Computed values

1. Ca₈AgZn₂ [C2/m]: r²SCAN nearest neighbours (Ca–Zn) 3.05 Å, nearest neighbours (Ca–Ag) 3.22 Å
2. NaBr₂Cl₆ [C2/c]: r2SCAN+rVV10 nearest neighbours (Cl–Cl) 2.01 Å, nearest neighbours (Br–Cl) 2.27 Å, nearest neighbours (Na–Cl) 2.76 Å
3. La₄C₂S [C2/m]: r2SCAN+rVV10 nearest neighbours (La–C) 2.57 Å, nearest neighbours (La–S) 2.94 Å
4. LaYC [C2/m]: r2SCAN+rVV10 nearest neighbours (Y–C) 2.47 Å, nearest neighbours (La–C) 2.62 Å
5. Sr₃Ru(CN)₃ [P6₃/m]: r²SCAN nearest neighbours (C–N) 1.23 Å, nearest neighbours (Ru–C) 1.90 Å, nearest neighbours (Sr–N) 2.55 Å
6. CoRhTaO₆ [P4₂nm]: r2SCAN+U nearest neighbours (Co–O) 1.88 Å, nearest neighbours (Ta–O) 1.93 Å, nearest neighbours (Rh–O) 1.97 Å
7. Rb4U3S10 [Cmmm]: r2SCAN+rVV10 nearest neighbours (U–S) 2.43 Å, nearest neighbours (Rb–S) 3.32 Å
8. K₂PaSnS₄ [P2/m]: r2SCAN+rVV10 nearest neighbours (Pa–S) 2.71 Å, nearest neighbours (Sn–S) 2.90 Å, nearest neighbours (K–S) 3.13 Å
9. La4SbN2 [Cmcm]: r²SCAN nearest neighbours (La–N) 2.46 Å, nearest neighbours (La–Sb) 3.18 Å
10. Cs₂UMo₃O₁₂ [P2/c]: r2SCAN+U nearest neighbours (Mo–O) 1.82 Å, nearest neighbours (U–O) 2.03 Å, nearest neighbours (Cs–O) 3.21 Å
11. Ca₆N₃H₂ [C2/m]: r²SCAN nearest neighbours (Ca–N) 2.38 Å, nearest neighbours (Ca–H) 2.66 Å
12. Sr₈AsN₄ [F4̄3m]: r2SCAN+rVV10 nearest neighbours (Sr–N) 2.61 Å, nearest neighbours (Sr–As) 2.85 Å